Relaxed structures from a DFT study of the etch step CF4(g) → CF3 (on 3 Ti) + F (on 3 Ti) (CF4 breaking its C-F bond) on bare TiN(111), ending in Ti

They can include metastable forms and reference structures, such as a clean host or a free molecule. Learned potentials proposed many of the starting structures, and made any amorphous part.

A slab (CF4N36O12Ti48, net moment 9.3 μB), relaxed in r2SCAN+rVV10 with the first 48 atoms held:
101
Lattice="10.3475 0 0 -5.1737 8.9612 0 0 0 27.5" pbc="T T F"
O 1.725 0 6
O 6.898 0 6
O -0.862 1.494 6
O 4.311 1.494 6
O 1.725 2.987 6
O 6.898 2.987 6
O -0.862 4.481 6
O 4.311 4.481 6
O -3.449 5.974 6
O 1.725 5.974 6
O -0.862 7.468 6
O 4.312 7.468 6
Ti 3.449 0 6.95
Ti 8.623 0 6.95
Ti 0.862 1.494 6.95
Ti 6.036 1.494 6.95
Ti -1.725 2.987 6.95
Ti 3.449 2.987 6.95
Ti 0.862 4.481 6.95
Ti 6.036 4.481 6.95
Ti -1.725 5.974 6.95
Ti 3.449 5.974 6.95
Ti -4.311 7.468 6.95
Ti 0.862 7.468 6.95
N 0 0 8.169
N 5.174 0 8.169
N 2.587 1.494 8.169
N 7.761 1.494 8.169
N 0 2.987 8.169
N 5.174 2.987 8.169
N -2.587 4.481 8.169
N 2.587 4.481 8.169
N 0 5.974 8.169
N 5.174 5.974 8.169
N -2.587 7.468 8.169
N 2.587 7.468 8.169
Ti 1.725 0 9.389
Ti 6.898 0 9.389
Ti -0.862 1.494 9.389
Ti 4.311 1.494 9.389
Ti 1.725 2.987 9.389
Ti 6.898 2.987 9.389
Ti -0.862 4.481 9.389
Ti 4.311 4.481 9.389
Ti -3.449 5.974 9.389
Ti 1.725 5.974 9.389
Ti -0.862 7.468 9.389
Ti 4.312 7.468 9.389
N 3.449 0 10.627
N 8.623 0 10.627
N 0.862 1.493 10.627
N 6.036 1.493 10.627
N -1.725 2.987 10.627
N 3.449 2.987 10.627
N 0.862 4.48 10.627
N 6.036 4.48 10.627
N -1.725 5.974 10.627
N 3.449 5.974 10.627
N -4.312 7.467 10.627
N 0.862 7.468 10.627
Ti 5.173 -0.001 11.866
Ti 10.347 -0.001 11.865
Ti 2.586 1.492 11.865
Ti 7.76 1.493 11.866
Ti -0.001 2.987 11.865
Ti 5.173 2.986 11.866
Ti 2.586 4.48 11.865
Ti 7.76 4.479 11.865
Ti 0 5.973 11.865
Ti 5.173 5.974 11.865
Ti -2.587 7.467 11.866
Ti 2.587 7.466 11.865
N 1.725 0 13.083
N 6.898 0 13.083
N -0.863 1.494 13.082
N 4.311 1.493 13.084
N 1.724 2.987 13.083
N 6.898 2.987 13.083
N -0.862 4.48 13.083
N 4.311 4.48 13.082
N -3.449 5.974 13.083
N 1.724 5.974 13.083
N -0.862 7.468 13.082
N 4.311 7.467 13.084
Ti 3.45 0 14.209
Ti 8.623 0.001 14.209
Ti 0.862 1.494 14.207
Ti 6.036 1.494 14.209
Ti -1.724 2.987 14.208
Ti 3.449 2.988 14.208
Ti 0.863 4.48 14.209
Ti 6.036 4.481 14.209
Ti -1.724 5.975 14.208
Ti 3.449 5.973 14.208
Ti -4.311 7.468 14.207
Ti 0.862 7.468 14.208
F 4.845 7.854 18.237
F 6.31 6.264 18.262
F -3.394 8.328 18.31
C 6.022 7.476 18.712
F 5.98 7.457 20.034

A slab (CF4N36O12Ti48, net moment 9.3 μB), relaxed in r2SCAN+rVV10 with the first 48 atoms held:
101
Lattice="10.3475 0 0 -5.1737 8.9612 0 0 0 27.5" pbc="T T F"
O 1.725 0 6
O 6.898 0 6
O -0.862 1.494 6
O 4.311 1.494 6
O 1.725 2.987 6
O 6.898 2.987 6
O -0.862 4.481 6
O 4.311 4.481 6
O -3.449 5.974 6
O 1.725 5.974 6
O -0.862 7.468 6
O 4.312 7.468 6
Ti 3.449 0 6.95
Ti 8.623 0 6.95
Ti 0.862 1.494 6.95
Ti 6.036 1.494 6.95
Ti -1.725 2.987 6.95
Ti 3.449 2.987 6.95
Ti 0.862 4.481 6.95
Ti 6.036 4.481 6.95
Ti -1.725 5.974 6.95
Ti 3.449 5.974 6.95
Ti -4.311 7.468 6.95
Ti 0.862 7.468 6.95
N 0 0 8.169
N 5.174 0 8.169
N 2.587 1.494 8.169
N 7.761 1.494 8.169
N 0 2.987 8.169
N 5.174 2.987 8.169
N -2.587 4.481 8.169
N 2.587 4.481 8.169
N 0 5.974 8.169
N 5.174 5.974 8.169
N -2.587 7.468 8.169
N 2.587 7.468 8.169
Ti 1.725 0 9.389
Ti 6.898 0 9.389
Ti -0.862 1.494 9.389
Ti 4.311 1.494 9.389
Ti 1.725 2.987 9.389
Ti 6.898 2.987 9.389
Ti -0.862 4.481 9.389
Ti 4.311 4.481 9.389
Ti -3.449 5.974 9.389
Ti 1.725 5.974 9.389
Ti -0.862 7.468 9.389
Ti 4.312 7.468 9.389
N 3.449 -0.001 10.627
N 8.623 0 10.627
N 0.862 1.493 10.627
N 6.036 1.493 10.627
N -1.725 2.987 10.627
N 3.449 2.987 10.627
N 0.863 4.48 10.627
N 6.036 4.48 10.628
N -1.725 5.974 10.627
N 3.449 5.974 10.627
N -4.312 7.467 10.627
N 0.863 7.468 10.627
Ti 2.587 1.493 11.865
Ti 7.76 1.492 11.866
Ti -0.001 2.986 11.864
Ti 5.173 2.987 11.865
Ti 2.586 4.48 11.865
Ti 7.759 4.48 11.865
Ti -0.001 5.973 11.865
Ti 5.173 5.973 11.867
Ti -2.588 7.467 11.865
Ti 2.587 7.466 11.865
Ti -5.174 8.96 11.865
Ti 0 8.96 11.864
N -0.861 1.494 13.082
N 4.313 1.493 13.083
N 1.723 2.988 13.082
N 6.897 2.988 13.083
N -0.863 4.479 13.083
N 4.311 4.479 13.085
N -3.448 5.974 13.085
N 1.726 5.974 13.083
N -0.863 7.469 13.082
N 4.311 7.468 13.084
N -3.45 8.96 13.082
N 1.724 8.96 13.083
Ti 3.448 0.002 14.207
Ti 8.621 0.003 14.208
Ti 0.865 1.493 14.207
Ti 6.039 1.494 14.207
Ti 3.447 2.984 14.207
Ti 8.622 2.985 14.207
Ti 0.861 4.483 14.207
Ti 6.036 4.481 14.212
Ti -1.72 5.974 14.207
Ti 3.45 5.974 14.211
Ti -4.312 7.468 14.211
Ti 0.861 7.465 14.207
F 5.838 4.86 17.717
F 3.952 5.921 17.791
F 5.815 7.023 17.791
C 5.21 5.92 18.209
F 5.237 5.874 19.528

A slab (CF4N36O12Ti48, net moment 9.3 μB), relaxed in r2SCAN+rVV10 with the first 48 atoms held:
101
Lattice="10.3475 0 0 -5.1737 8.9612 0 0 0 27.5" pbc="T T F"
O 1.725 0 6
O 6.898 0 6
O -0.862 1.494 6
O 4.311 1.494 6
O 1.725 2.987 6
O 6.898 2.987 6
O -0.862 4.481 6
O 4.311 4.481 6
O -3.449 5.974 6
O 1.725 5.974 6
O -0.862 7.468 6
O 4.312 7.468 6
Ti 3.449 0 6.95
Ti 8.623 0 6.95
Ti 0.862 1.494 6.95
Ti 6.036 1.494 6.95
Ti -1.725 2.987 6.95
Ti 3.449 2.987 6.95
Ti 0.862 4.481 6.95
Ti 6.036 4.481 6.95
Ti -1.725 5.974 6.95
Ti 3.449 5.974 6.95
Ti -4.311 7.468 6.95
Ti 0.862 7.468 6.95
N 0 0 8.169
N 5.174 0 8.169
N 2.587 1.494 8.169
N 7.761 1.494 8.169
N 0 2.987 8.169
N 5.174 2.987 8.169
N -2.587 4.481 8.169
N 2.587 4.481 8.169
N 0 5.974 8.169
N 5.174 5.974 8.169
N -2.587 7.468 8.169
N 2.587 7.468 8.169
Ti 1.725 0 9.389
Ti 6.898 0 9.389
Ti -0.862 1.494 9.389
Ti 4.311 1.494 9.389
Ti 1.725 2.987 9.389
Ti 6.898 2.987 9.389
Ti -0.862 4.481 9.389
Ti 4.311 4.481 9.389
Ti -3.449 5.974 9.389
Ti 1.725 5.974 9.389
Ti -0.862 7.468 9.389
Ti 4.312 7.468 9.389
N 3.449 0 10.627
N 8.623 0 10.627
N 0.862 1.493 10.628
N 6.036 1.493 10.627
N -1.725 2.987 10.627
N 3.449 2.986 10.627
N 0.862 4.48 10.627
N 6.036 4.48 10.627
N -1.725 5.974 10.627
N 3.449 5.974 10.627
N -4.312 7.468 10.628
N 0.862 7.467 10.627
Ti 0 0 11.867
Ti 5.173 -0.001 11.865
Ti 2.585 1.493 11.866
Ti 7.76 1.493 11.866
Ti -0.001 2.985 11.867
Ti 5.173 2.986 11.866
Ti -2.587 4.48 11.867
Ti 2.586 4.479 11.865
Ti -0.001 5.973 11.865
Ti 5.174 5.974 11.865
Ti -2.587 7.466 11.866
Ti 2.586 7.467 11.865
N 1.724 0.001 13.085
N 6.898 0 13.081
N -0.862 1.493 13.086
N 4.311 1.494 13.082
N 1.724 2.986 13.084
N 6.899 2.987 13.081
N -0.863 4.481 13.083
N 4.312 4.481 13.082
N -3.449 5.974 13.081
N 1.724 5.974 13.081
N -0.863 7.467 13.081
N 4.311 7.467 13.083
Ti 0.863 1.495 14.218
Ti 6.036 1.494 14.208
Ti -1.726 2.988 14.209
Ti 3.45 2.99 14.208
Ti 0.864 4.482 14.206
Ti 6.037 4.48 14.208
Ti -1.726 5.975 14.21
Ti 3.447 5.973 14.208
Ti -4.311 7.466 14.209
Ti 0.864 7.468 14.207
Ti -1.722 8.96 14.208
Ti 3.447 8.96 14.207
F 0.845 1.348 17.465
F -0.9 2.541 17.944
C 0.22 2.027 18.426
F 1.006 2.998 18.853
F -0.062 1.206 19.422
